Simulation summary

| formula | method | remark | result |
|---|---|---|---|
| Al0.0625Ga0.9375As0.25P0.75/GaP heterojunction (substrate: GaP(001)) | HSE06 + SOC | - | conduction band offset of GaP with respect to Al0.0625Ga0.9375As0.25P0.75 0.045 eV; valence band offset of Al0.0625Ga0.9375As0.25P0.75 with respect to GaP 0.180 eV; theoretical Eg(Al0.0625Ga0.9375As0.25P0.75) 1.993 eV; theoretical Eg(GaP) 2.218 eV |
| Ba5Sb4(100) [Cmce] on top of SnO2(110) [P4_2/mnm] | r2SCAN+rVV10 | - | interface separation energy 1.90 J m⁻²; shortest distance across the interface 2.39 angstrom; interface dipole (ID) -1.70 eV |
| PtTl/amorphous HfO2 | r2SCAN with HSE06 band edges | a learned potential made the glass; doubtful | p-type Schottky barrier height 3.635 eV |
| crystalline NiPt/amorphous Al2O3 | r²SCAN | a learned potential made the glass; this method failed its lab check | EWF 5.275 eV |